Simulation summary

Q: What does optB88-vdW//rev-vdW-DF2 give for the reaction Al(C2H5)3* → Al(C2H5)2* + C2H5* on Al-terminated Al3Ta(110) precovered with 5.0 I per nm² (1.4 nm² cell) (remark: the same calculation in rev-vdW-DF2 missed its lab check on clean surfaces' barriers; an adsorbed state may be short-lived; the saddle has no imaginary mode on a rigid slab)?
A: The activation barrier from the adsorbed reactant is 0.08 eV.

Q: What does r2SCAN give for a vacancy of O next to a vacancy of O in alpha-Al2O3 in R-3c (net spin 1 μB at charge +1 and 0 μB at charge 0)?
A: The mass-weighted displacement ΔQ between the charge states (+1/0) is 1.53 amu^½ Å and the largest displacement of an atom between the charge states (+1/0) is 0.14 Å.

Q: What does r2SCAN give for a Ga atom (with a share of the trapped electrons; neighbours O at 1.84, 1.87 and 1.98 Å; nearest metal Ga at 2.43 Å; 1.54 Å from the defect) at an O vacancy holding one H (charge -1; as H on metal; the missing O was bonded to 3 Ga; nearest metals Ga at 1.5 Å, Ga at 1.5 Å, Ga at 1.8 Å, Ga at 3.3 Å and Ga at 3.5 Å) in amorphous GaZnO_x (Ga/Zn = 5/1) (remark: a learned potential made the glass; metals trap two of the electrons)?
A: The gain of s electrons in the atom's sphere (relative to the same atom without the defect) is 0.11.

Q: What does HSE06-D3(BJ) on r2SCAN+rVV10 geometries give for one F atom on free-standing monolayer h-BN with a six-atom hole (one ring) (where it lands)?
A: The net spin moment is 1 μB and the computed gap between the filled and empty levels at Γ (in a periodic sheet of 66 atoms) is 0.46 eV.

Q: What does HSE06 give for Nb on Mg's site in MgO in Fm-3m (charge +2, spin 1/2, about D4h symmetry, nucleus: O with 1 Nb at 2.00 Å and 5 Mg at 2.18 to 2.27 Å, 2.0 Å from the atom with the most spin, mean of 2 alike)?
A: The isotropic ¹⁷O hyperfine coupling a is 2.00 MHz, the axial ¹⁷O hyperfine coupling b (A∥ = a + 2b) is -0.86 MHz, the quadrupole coupling eQVzz/h of ¹⁷O is 0.49 MHz, the field-gradient asymmetry η is 0.00, the net spin on the atom (in its Voronoi cell) is -0.004 electrons and the net p spin on the atom (in its PAW sphere) is -0.012 electrons.

Task: estimate the r2SCAN result for N trapped at a vacancy of Ti in TiRu in Pm-3m (N surrounded by 1 Ru and 4 Ti, one Ru transferred from the Ru to the Ti sublattice, including the cost of creating the vacancy, relative to N in gas-phase N2 and pure elemental Ti) (remark: not checked against measurements).
Answer: solution energy (without zero-point energy) 3.23 eV and solution energy (with zero-point energy) 3.26 eV

Q: What does r2SCAN with a full core hole give for an O atom (neighbours In at 2.17 Å (which has 5 O), In at 2.18 Å (6 O), In at 2.25 Å (6 O), In at 2.31 Å (7 O)) in amorphous form of In2O3 (melt-quench model no. 6, without defects, 1 eV smearing, energy calibration from the experimental ZnO peak position) (remark: such values missed their lab check; a learned potential made the glass)?
A: The onset of the O K-edge absorption (where the cross-section reaches 0.25 Mb) is 531.50 eV, the centroid of the O K-edge absorption (over 528 to 548 eV) is 538.23 eV, the peak energy of the O K-edge absorption (1st of 4 peaks) is 533.4 eV, the peak energy of the O K-edge absorption (2nd of 4 peaks) is 535.8 eV, the peak energy of the O K-edge absorption (3rd of 4 peaks) is 539.2 eV and the peak energy of the O K-edge absorption (4th of 4 peaks) is 547.3 eV.

Task: estimate the harmonic transition-state theory on optB88-vdW//rev-vdW-DF2 result for the reaction CH3CHCH2* → CH3CHCH* + H* on Sc/Si-terminated ScSi(010) (axes c < a < b) (remark: the same calculation in rev-vdW-DF2 missed its lab check on barriers).
Answer: log10 of the forward rate constant in s⁻¹ (200 °C) 6.2, log10 of the forward rate constant in s⁻¹ (300 °C) 7.5, log10 of the forward rate constant in s⁻¹ (400 °C) 8.5, log10 of the backward rate constant in s⁻¹ (300 °C, per site at unit coverages) 5.4 and log10 of the reaction probability per collision from the gas (300 °C) -2.0

Task: estimate the r2SCAN result for hydrogen in an interstitial position complexed with a substitutional nitrogen impurity at the oxygen site (H(i)–N(O)) in copper(I) oxide in Pn-3m (charge state 0, Cs symmetry) (remark: the structure may be metastable in r2SCAN).
Answer: bond length N-H (at the defect) 1.047 Å and net spin moment 0 μB

Task: estimate the r2SCAN result for an Al vacancy near the interface of Si3N4 on the polar faces of Al0.25Ga0.75N (depth 1.4 Å in Al0.25Ga0.75N, interface 2 = N-polar (000-1) Al0.25Ga0.75N meeting Si3N4, 4 N nearest neighbours) (remark: one site in one model; includes a wider rearrangement of the stack; a broken-symmetry spin state; the same calculation in HSE06 missed its lab check).
Answer: effective correlation energy U (charge +1) 0.76 eV and effective correlation energy U (charge 0) -0.07 eV

Q: What does r2SCAN molecular dynamics give for a recoiling Ga atom in gallium nitride in P63mc (wz structure, 4 N nearest neighbours, 192 atoms at 0 K, kick direction [-0.7 1 -0.3 0.12], angular offset 50° from a neighbour bond, impact parameter 0.8 Å relative to the Ga atom 3.1 Å along the path, one simulation with 35.7 eV kinetic energy given to the PKA)?
A: The number of vacant Ga sites left is 1, the number of vacant N sites left is 0.00, the number of atoms left out of place (interstitial, shifted or on another element's site) is 2, the number of atoms that took a like atom's site is 0.00 and the final distance of the struck atom from its site is 3.9 Å.

Q: What does r2SCAN molecular dynamics give for the recoil ejection of F from the surface of initially bare Ge(100), with buckled dimers (p(2×2)), then modified (added HF: 4.7 per nm²) (kick along the outward normal to the F atom, which has 1 F-Ge bond to the surface and is outermost, 1.28 nm² cell at 0 K, one trajectory after a recoil of 5.554 eV)?
A: The gain in potential energy (at 7.55 fs) is 1.48 eV, the gain in potential energy (at 16.39 fs) is 2.89 eV, the gain in potential energy (at 26.89 fs) is 3.73 eV, the gain in potential energy (at 40.39 fs) is 4.21 eV and the gain in potential energy (at 55.39 fs) is 4.46 eV.